[PET-OMat-S (machine-learned potential)] RuCuCo (space group Imm2): G_Hill = 83.70 GPa, aggregate Young's modulus Y (VRH) = 216.6 GPa, Poisson's ratio (Hill) = 0.294, aggregate compressional wave velocity VP = 5.304 km/s, transverse wave speed cT in a polycrystalline solid = 2.865 km/s, θD from elastic constants = 414.3 K